Calculated properties

When Sr4Li2Si4ON8 (P4/mnc, #128) is calculated with r2SCAN meta-GGA, the magnitude of e²qQ/h at the Sr site is 38.7 MHz, the max. NQR freq. (Sr) is 6.16 MHz, the main component Vzz of the EFG tensor at Si is 1.37 ×10²¹ V/m², the ηQ(Si) is 0.62, the main component Vzz of the EFG tensor at O is -1.76 ×10²¹ V/m² and the ηQ(O) is 0.00. When CuCeRaS3 (Cmcm, #63) is calculated with r2SCAN+rVV10, the main component Vzz of the EFG tensor at Ra is -6.15 ×10²¹ V/m², the ηQ(Ra) is 0.25, the main component Vzz of the EFG tensor at Cu is -1.93 ×10²¹ V/m², the ηQ(Cu) is 0.07, the magnitude of e²qQ/h at the Cu site is 10.3 MHz and the max. NQR freq. (Cu) is 5.13 MHz.